Task: estimate the DFT-PBEsol result for Hᵢ migration in diamond cubic elemental silicon [Fd3̄m] (path: the lowest for long-range travel, charge -1) (remark: the same calculation in r2SCAN missed its lab check).
Answer: lowest principal value of the saddle's elastic dipole less the ground state's orientation average (positive if it expands the crystal) -6.0 eV, middle principal value of the saddle's elastic dipole less the ground state's orientation average (positive if it expands the crystal) 2.7 eV and highest principal value of the saddle's elastic dipole less the ground state's orientation average (positive if it expands the crystal) 2.7 eV